Compound; Space group; Case; Theory; Pairing energy (> 0 is attractive) for Mg_Hf′′ + Ta_Hf^• -> (Mg_Hf-Ta_Hf)′ [eV]; Pairing energy (> 0 is attractive) for Mg_Hf′′ + Ta_Hf^× -> (Mg_Hf-Ta_Hf)′′ [eV]; Pairing energy (> 0 is attractive) for Mg_Hf′′ + Ta_Hf′ -> (Mg_Hf-Ta_Hf)′′′ [eV]
monoclinic HfO2; P21/c; Mg on Hf's site next to Ta on Hf's site; r2SCAN; 0.59; 0.13; -0.29